Simulation summary

r²SCAN run on Ba2Pt3Ge5 (space group Ibam), (021) facet finished: E_surf = 0.8 J/m2